amorphous gallium zinc oxide with an atomic Ga:Zn ratio of 5:1, Ga atom (neighbours O at 1.87, 1.87 and 1.95 Å; H at 1.57 Å; nearest metal Ga at 3.01 Å; 1.57 Å from the defect) at an O vacancy holding two H (charge +2; as one H on metal and a hydroxyl; the missing O was bonded to 2 Ga and 1 Zn; nearest metals Ga at 1.8 Å, Ga at 2.1 Å, Zn at 2.5 Å, Ga at 2.9 Å and Ga at 3.1 Å); r²SCAN ΔSCF (remark: not checked against measurements; a learned potential made the glass; without the cell's charged background, about 0.2 eV higher per unit of positive charge); Ga 2p XPS binding energy shift vs. the mean over Ga atoms in the defect-free film 0.52 eV
beta-Ga₂O₃ (C2/m, No. 12), vacancy on the oxygen sublattice neighboring a lithium atom occupying a gallium lattice site (V_O–Li_Ga), charge -2, on the O site with 3 Ga at 1.84 to 1.94 Å and the Ga site with 6 O at 1.94 to 2.07 Å, atom: Ga with 3 O at 1.90 to 1.95 Å and 1 Ga at 2.46 Å, 1.6 Å from the defect; r²SCAN ΔSCF (remark: such values missed their lab check, which had only other elements); ΔEB(Ga 2p) relative to the same site in the perfect lattice -0.98 eV; Ga 2p binding energy minus its site-averaged value in the defect-free lattice -0.93 eV; initial-state Ga 2p binding-energy shift with respect to the corresponding site in the pristine crystal -0.56 eV; final-state contribution to the Ga 2p core-level shift relative to the same site in the perfect crystal -0.42 eV
amorphous In-Ga oxide (In:Ga = 1:5), Ga atom (with a share of the trapped electrons; neighbours O at 1.90, 1.96 and 1.96 Å; nearest metal Ga at 2.48 Å; 2.41 Å from the defect) at interstitial H (charge -1; as a hydroxyl; nearest metals Ga at 2.4 Å, Ga at 2.5 Å, In at 2.6 Å, Ga at 3.0 Å and Ga at 3.1 Å); HSE06 ΔSCF on r²SCAN geometries (remark: not checked against measurements; a learned potential made the glass; metals trap two of the electrons, and in HSE06 such forms are almost never as stable as charge +1; without the cell's charged background, about 0.2 eV higher per unit of positive charge); Ga 2p XPS binding energy shift vs. the mean over Ga atoms in the defect-free film -0.32 eV
amorphous In-Ga oxide (In:Ga = 1:2), Ga atom (neighbours O at 1.87, 1.90, 1.98, 2.00 and 2.09 Å; nearest metal In at 3.08 Å; 2.7 Å from the defect) at interstitial H (charge +1; as a hydroxyl; nearest metals Ga at 2.3 Å, In at 2.4 Å, In at 2.6 Å, Ga at 2.7 Å and In at 2.9 Å); r²SCAN ΔSCF (remark: not checked against measurements; a learned potential made the glass; without the cell's charged background, about 0.2 eV higher per unit of positive charge); Ga 2p XPS binding energy shift vs. the mean over Ga atoms in the defect-free film -0.03 eV